Simulation summary

hydroxylated (-111) face of monoclinic-phase HfO2 bearing 2.3 terminal and 2.3 bridging OH groups per square nanometer, C atom (bonded to 3 H and N; one of 6 alike) of intact adsorbed ZrCp(NMe2)3, adsorbed at a surface density of 0.76 × 10¹⁴ per cm² / r2SCAN ΔSCF on r2SCAN+rVV10 geometries (remark: not checked against measurements) / core-level C 1s binding-energy shift (relative to C bonded to 3 H and N in gaseous ZrCp(NMe2)3): -0.09 eV / initial-state part of the C 1s shift (relative to C bonded to 3 H and N in gaseous ZrCp(NMe2)3): 0.76 eV / final-state (screening) part of the C 1s shift (relative to C bonded to 3 H and N in gaseous ZrCp(NMe2)3): -0.85 eV
dried amorphous SiO2, with strained, exposed Si and 1.4 free OH per nm², C atom (in C5H5; bonded to H and 2 C, and to Si of the surface) of reacted MgCp2 (split into C5H5Mg (on O) and C5H5 (on Si)), coverage 0.69 per nm² / PBEsol ΔSCF on r2SCAN+rVV10 geometries (remark: not checked against measurements; one small patch, and a learned potential made the glass; the surface is metastable, as it has a lower form; other products may be lower) / core-level C 1s binding-energy shift (relative to C bonded to H, 2 C and Mg in gaseous MgCp2): 0.33 eV
adsorbate-free Mo(110), C atom (in C8H10O2Ru; bonded to 3 C and Ru; one of 2 alike) of reacted tricarbonyl(2,3-dimethylbutadiene)ruthenium (split into C8H10O2Ru (on Mo) and CO (on Mo)), adsorbed at a surface density of 0.89 × 10¹⁴ per cm² / r2SCAN ΔSCF on r2SCAN+rVV10 geometries (remark: not checked against measurements; other products may be lower; a charge-transfer final state, so the main line may lie higher) / core-level C 1s binding-energy shift (relative to C bonded to 3 C and Ru in gaseous Ru(dmbd)(CO)3, after adding the adsorbate-free surface's work function): -1.65 eV / final-state (screening) part of the C 1s shift (relative to C bonded to 3 C and Ru in gaseous Ru(dmbd)(CO)3, after adding the adsorbate-free surface's work function): -2.04 eV
clean Si-Co-Si trilayer-terminated CoSi2(111), C atom (in C3H10AlN; bonded to 3 H and N; one of 3 alike) of reacted AlH3(NMe3) (split into C3H11AlN (on Co and Si) and H (on Co)), adsorbed at a surface density of 0.91 × 10¹⁴ per cm² / PBEsol ΔSCF on r2SCAN+rVV10 geometries (remark: not checked against measurements; other products may be lower; the hole is probably overscreened in this small cell) / core-level C 1s binding-energy shift (relative to C bonded to 3 H and N in gaseous AlH3(NMe3), after adding the adsorbate-free surface's work function): -0.16 eV
adsorbate-free Ru(0001), C atom (in C12H10Mo; bonded to H, 2 C and Mo; one of 7 alike) of reacted Mo(C6H6)2 (split into C12H10Mo (on Ru) and 2 × H (on Ru)), adsorbed at a surface density of 0.99 × 10¹⁴ per cm² / RPBE ΔSCF on r2SCAN+rVV10 geometries (remark: not checked against measurements; other products may be lower) / core-level C 1s binding-energy shift (relative to C bonded to H, 2 C and Mo in gaseous Mo(C6H6)2, after adding the adsorbate-free surface's work function): -0.34 eV
clean RuAl(110) surface, C atom (in C4F3; bonded to C, and to 2 Ru and Al of the surface) of reacted hexafluorobutadiene (split into 3 × F (on Al and Ru) and C4F3 (on Al and Ru)), adsorbed at a surface density of 1.00 × 10¹⁴ per cm² / PBEsol ΔSCF on r2SCAN+rVV10 geometries (remark: not checked against measurements; other products may be lower) / core-level C 1s binding-energy shift (relative to C bonded to 2 F and C in gaseous C4F6, after adding the adsorbate-free surface's work function): -7.62 eV
clean (0001) face of Al2O3 in the alpha phase, C atom (bonded to 3 H and C; one of 4 alike) of intact adsorbed Hf(NEtMe)4, adsorbed at a surface density of 0.73 × 10¹⁴ per cm² / HSE06 ΔSCF on r2SCAN+rVV10 geometries (remark: not checked against measurements) / core-level C 1s binding-energy shift (relative to C bonded to 3 H and C in gaseous Hf(NEtMe)4): -0.52 eV
InGaZnO4 (amorphous, 6.9 surface OH per nm²), C atom (bonded to 2 H, O and C; one of 4 alike) of intact adsorbed Si(OEt)4, adsorbed at a surface density of 0.86 × 10¹⁴ per cm² / HSE06 ΔSCF on r2SCAN+rVV10 geometries (remark: not checked against measurements; one small patch, and a learned potential made the glass; the surface is metastable, as it has a lower form; partly dissociated, with a bond stretched by over 18%; a bond of the surface opens) / core-level C 1s binding-energy shift (relative to C bonded to 2 H, O and C in gaseous Si(OEt)4): -1.01 eV
Si(100)-(2×1) with one NH2 and one H coadsorbed on each dimer in a non-alternating arrangement along the row, C atom (in C2H4O2; bonded to 2 O and C, and to Si of the surface) of reacted acetic acid (inserted into a surface Si-Si bond), adsorbed at a surface density of 0.85 × 10¹⁴ per cm² / HSE06 ΔSCF on r2SCAN+rVV10 geometries (remark: not checked against measurements; other products may be lower) / core-level C 1s binding-energy shift (relative to C bonded to 2 O and C in gaseous AcOH): -4.02 eV
ZrO2(-111) (monoclinic, clean surface), C atom (in C5HF6O2; bonded to O and 2 C; one of 2 alike) of reacted hexafluoroacetylacetone (enol) (split into C5HF6O2 (on Zr) and H (on O)), adsorbed at a surface density of 0.75 × 10¹⁴ per cm² / HSE06 ΔSCF on r2SCAN+rVV10 geometries (remark: not checked against measurements; other products may be lower; less sure, as electrons probably drifted into a level that the hole pulls down) / core-level C 1s binding-energy shift (relative to C bonded to O and 2 C in gaseous Hhfac, 1.31, 1.36 and 1.52 Å from its heavy neighbours): -1.21 eV
clean NiAl(110) surface, C atom (in C6H18N3Si; bonded to 3 H and N; one of 6 alike) of reacted SiH(NMe2)3 (split into C6H18N3Si (on Al and Ni) and H (on Ni)), adsorbed at a surface density of 1.08 × 10¹⁴ per cm² / PBEsol ΔSCF on r2SCAN+rVV10 geometries (remark: not checked against measurements; other products may be lower; the hole is probably overscreened in this small cell) / core-level C 1s binding-energy shift (relative to C bonded to 3 H and N in gaseous SiH(NMe2)3, after adding the adsorbate-free surface's work function): -0.48 eV
adsorbate-free Ir(111), C atom (in C14H17Ru; bonded to H and 2 C, and to Ir of the surface; one of 2 alike) of reacted Ru(EtCp)2 (split into C14H17Ru (on Ir) and H (on Ir)), adsorbed at a surface density of 0.98 × 10¹⁴ per cm² / r2SCAN ΔSCF on r2SCAN+rVV10 geometries (remark: not checked against measurements; other products may be lower) / core-level C 1s binding-energy shift (relative to C bonded to H, 2 C and Ru in gaseous Ru(EtCp)2, 1.43, 1.43 and 2.18 Å from its heavy neighbours, after adding the adsorbate-free surface's work function): -0.22 eV / initial-state part of the C 1s shift (relative to C bonded to H, 2 C and Ru in gaseous Ru(EtCp)2, 1.43, 1.43 and 2.18 Å from its heavy neighbours, after adding the adsorbate-free surface's work function): 2.18 eV / final-state (screening) part of the C 1s shift (relative to C bonded to H, 2 C and Ru in gaseous Ru(EtCp)2, 1.43, 1.43 and 2.18 Å from its heavy neighbours, after adding the adsorbate-free surface's work function): -2.40 eV